Calculations on the W(Hf)–Al(Hf) center in monoclinic HfO2 (P21/c) (charge 0, spin 1/2, about C1 symmetry, nucleus: O with 1 W at 1.99 Å and 2 Hf at 2.09 to 2.15 Å, 1.99 Å from the atom with the most spin) with hybrid DFT (HSE06) yield a ¹⁷O hyperfine coupling (Axx + Ayy + Azz)/3 of -0.96 MHz, an anisotropic part b of the ¹⁷O hyperfine interaction (A∥ = a_iso + 2b) of -4.68 MHz, a quadrupolar coupling constant χ of oxygen-17 of -2.98 MHz, a η of 0.53, an integrated spin magnetization in the atom's Voronoi volume of 0.032 electrons and an integrated p spin density inside the atomic PAW sphere of 0.009 electrons. With DD-PBE0 on HSE06 geometries, we obtain for the Si(Al)–N(O) center in theta-Al2O3 (charge +1, spin 1/2, on the Al site with 4 O at a mean 1.77 Å and the O site with 3 Al at a mean 1.79 Å, about C1 symmetry, nucleus: O with 3 Al at 1.76 to 1.86 Å, 2.89 Å from the atom with the most spin) a ¹⁷O hyperfine coupling (Axx + Ayy + Azz)/3 of -3.36 MHz, an anisotropic part b of the ¹⁷O hyperfine interaction (A∥ = a_iso + 2b) of -3.69 MHz, a quadrupolar coupling constant χ of oxygen-17 of 3.70 MHz and an integrated spin magnetization in the atom's Voronoi volume of 0.020 electrons.